Calculated properties

| crystal | case | theory | remark | highest filled level relative to the wurtzite film's (aligned at the anions) [eV] | lowest empty level relative to the wurtzite film's (aligned at the anions) [eV] |
|---|---|---|---|---|---|
| AlN, layered hexagonal, buckling suppressed by constraint, B dopant on 16.7% of cation sites | in-plane lattice fixed to that of wurtzite (0001) at -3% biaxial strain, one Al40B8N48 special quasirandom structure | HSE06 on r2SCAN+rVV10 geometries | not checked against measurements | 0.37 | -0.85 |
| layered hexagonal (held flat) AlN with Sc on 25% of the cation sites | clamped to the wurtzite phase's (0001) plane at +3% biaxial strain, one quasi-random Al36Sc12N48 cell | HSE06 on r2SCAN+rVV10 geometries | not checked against measurements | 0.95 | -0.28 |